Formula & Space group & System & Method & Density of states within about 0.4 eV of the Fermi level [states/eV per atom] \\
\hline
Y$_{10}$Ga$_3$As$_3$ & P-62m & Hf on the Y site (Hf$_{Y}$) (8-fold site), x_Hf = 5% & HSE06 & 0.467 \\
LiNiH3 & Pm-3m & neutral B interstitial, 40-atom cell & r2SCAN & 0.143 \\